{"formula": "Sr2HoOsO6", "sg": "C2/m", "xc": "r2SCAN shifted to the HSE06 gap", "refractive index at 589 nm (at 19° from a)": 2.24, "refractive index at 589 nm (at 46° from c)": 2.25, "refractive index at 589 nm (at 37° from b)": 2.33}